We ran harmonic transition-state theory on rev-vdW-DF2 on the reaction Ru(OH)F4* → RuF4* + OH* on Ru(0001) (remark: this method missed its lab check on barriers) and found that its base-10 logarithm of the forward reaction rate constant in s⁻¹ at 200 °C is 9.3, its base-10 logarithm of the forward reaction rate constant in s⁻¹ at 300 °C is 10.0, its base-10 logarithm of the forward reaction rate constant in s⁻¹ at 400 °C is 10.4 and its 300 °C reverse rate constant per site at unit coverages, log10(k/s⁻¹) is 7.5. When the reaction MoH2Cp2* + H* → MoH2(Cp)* + CpH* on Si-terminated tetragonal MoSi2(112) is calculated with harmonic transition-state theory on RPBE//rev-vdW-DF2 (remark: the path may rise further; only an estimate, as no saddle converged; further bonds break past the saddle), the log10 k_fwd (s⁻¹ per site, unit coverages) at 200 °C is -6.3, the log10 k_fwd (s⁻¹ per site, unit coverages) at 300 °C is -2.8, the log10 k_fwd (s⁻¹ per site, unit coverages) at 400 °C is -0.3 and the 300 °C reverse rate constant per site at unit coverages, log10(k/s⁻¹) is -13.0.